Computed values

Formula; Symmetry; System; Method; Ionization energy [eV]
BaCF(010); C2/m; t_film = 10.8 Å; HISS; 5.3
europium orthovanadate; -; (001)-oriented film, thickness ≈ 11 Å; HSE; 8.2
TlLi2Cl3(010); Immm; t_film = 5.1 Å; HISS; 8.0
KTcO3; P21/m; (001) surface, 13.0 Å film; HSE; 4.7
ZrS2I2; C2/m; two-dimensional (2D) nanosheet, 2-layer stack; HISS+SOC; 6.9
Zn4BeS5(11-20); R3m; t_film = 3.7 Å; GGA-PBEsol; 6.2
SnBaS3(010); Pnma; t_film = 3.9 Å; GGA-PBEsol; 6.4
mixed-valence perovskite AuCsBr3(100); -; t_film = 11.5 Å; r²SCAN; 6.4
silver indium selenide; -; (11-20)-oriented film, thickness ≈ 9 Å, indices referred to the ordered cell, S substituted for the outermost Se; BEEF-vdW; 5.8
CdHgSe2; Cm; (010) surface, 10.8 Å film; r²SCAN; 5.7
ordered Rb0.5K2.5P(11-20); P3m1; t_film = 11.3 Å; vdW-DF-cx; 1.3
Zn3MgSeTe3(010); Cm; t_film = 4.3 Å; LDA; 6.0